Within HSE06-D3(BJ)//r2SCAN+rVV10, the etch step (*Si)SiF3 + H2O(g) → *SiH + SiF3(OH)(g) (H2O breaking the last Si-Si back bond; once the site has reacted with 2 F2) on Si(100)-(2×1), with one F on each dimer atom (1.18 nm² cell) (remark: not checked against measurements) is found to have an initial-state adsorption energy E<sub>ad</sub> (negative for binding) of -0.32 eV. Within ωB97M-V//r2SCAN+rVV10, the reaction O-SiPh(OMe)2* + H2O → O-Si(OH)(OMe)2* + C6H6 (co-reactant's ligand exchange; following O-H* + SiPh(OMe)3 → O-SiPh(OMe)2* + MeOH; the grafted Si is bonded to one O of the surface) on α-cristobalite SiO<sub>2</sub>(101) with 4.9 Q3 silanols (single Si-OH) per nm² (1.63 nm² cell) (remark: not checked against measurements) is found to have a pre-reaction adsorption energy, negative when bound of -0.72 eV, a ΔE<sub>rxn</sub> from the separated reactants to the separated products of -0.81 eV, an energy of reaction from isolated reactants to isolated products, at the best site identified of -1.04 eV, a reaction energy ΔE, separated reactants → adsorbed products (before desorption) of -1.20 eV and a product desorption energy of 0.39 eV.